{"compound": "Ru segregated at the Σ9 (114)[1-10] symmetric tilt grain boundary in fcc Ir", "system": "solute swapped for an Ir atom 3.1 Å from the plane of the boundary, one per 1.25 nm² of boundary area", "method": "r2SCAN", "remark": "this method missed its lab check", "segregation energy relative to a substitutional site in bulk Ir (negative = favorable segregation) [eV]": 0.00}